Calculated properties

Q: What does DFT (LDA) give for the (100) La6ZnIn surface (I4/mmm) (13.2 Å film) (remark: doubtful: it includes the strain energy of another functional's geometry)?
A: The surface energy is 0.8 J/m².

Task: estimate the MS-PBEl result for the (100) Ba2MgBi2 surface (Cmc21) (9.9 Å film) (remark: doubtful: it includes the strain energy of another functional's geometry).
Answer: surface energy 0.6 J/m²

Q: What does hybrid DFT (HSE06) give for the (11-20) ordered NbW0.5Mo0.5C2 surface (P3m1) (5.9 Å film) (remark: doubtful: it includes the strain energy of another functional's geometry)?
A: The surface energy is 3.2 J/m².

Task: estimate the DFT (PBEsol) result for the (11-20) KTlCl2 surface (R3m) (6.5 Å film).
Answer: surface energy 0.2 J/m²

Q: What does HISS give for the (100) NbNi2Al5 surface (I4/mmm) (5.9 Å film) (remark: doubtful: it includes the strain energy of another functional's geometry)?
A: The surface energy is 2.0 J/m².

Q: What does hybrid DFT (HSE06) give for the (100) YMnFeSi2 surface (I-4m2) (3.8 Å film) (remark: doubtful: it includes the strain energy of another functional's geometry)?
A: The surface energy is 1.6 J/m².

Q: What does MACE-MPA-0 (machine-learned potential) give for the (100) LiCaBi surface (Pnma) (3.8 Å film)?
A: The surface energy is 0.5 J/m².

Task: estimate the DFT (LDA) result for the (001) surface of Zr2RhAu6 (C2/m) (12.5 Å film) (remark: doubtful: it includes the strain energy of another functional's geometry).
Answer: surface energy 2.0 J/m²

Q: What does PET-MAD-S 1.6 (machine-learned potential) give for the (11-20) surface of ScS (P63/mmc) (9.0 Å film)?
A: The surface energy is 1.2 J/m².

Q: What does DFT (PBEsol) give for the (001) pyrite-type PdSe2 surface (9.3 Å film)?
A: The surface energy is 0.4 J/m².

Q: What does hybrid DFT (HSE06) give for the (010) Sc2Zr2O7 surface (C2/m) (8.9 Å film)?
A: The surface energy is 1.1 J/m².

Q: What does DFT (PBEsol) give for the (001) In2HfCl2Br4 surface (C2/m) (17.9 Å film)?
A: The surface energy is 0.0 J/m².

Q: What does DFT (PBEsol) give for the (110) Mg4Pt5Al surface (P4/mmm) (8.3 Å film)?
A: The surface energy is 1.6 J/m².

Task: estimate the BEEF-vdW result for the (110) surface of Cu2STe (I-42d) (7.7 Å film).
Answer: surface energy 0.4 J/m²

Task: estimate the HISS result for the (010) WSi2C3 surface (Imm2) (9.6 Å film) (remark: doubtful: it includes the strain energy of another functional's geometry).
Answer: surface energy 1.3 J/m²

Q: What does WC give for the (110) CdF2 surface (P42/mnm) (14.5 Å film) (remark: doubtful: it includes the strain energy of another functional's geometry)?
A: The surface energy is 0.4 J/m².